Calculated properties

isolated slab with 6 metal-atom layers built from bulk P21/c Hf0.5Zr0.5O2 in the (-111) orientation, alternating Hf and Zr planes, bare slab, 1 Ba replacing Hf plus 1 O vacancy per 44 Å² in-plane cell, dopants in the topmost cation layer by PBEsol on r2SCAN+rVV10 geometries (remark: not checked against measurements) => solution energy per Ba, taking up rock-salt BaO and giving off monoclinic HfO2 -1.118 eV per Ba, vacuum-level step change ΔΔE_vac (doped minus undoped, dopant side minus opposite side) -1.77 eV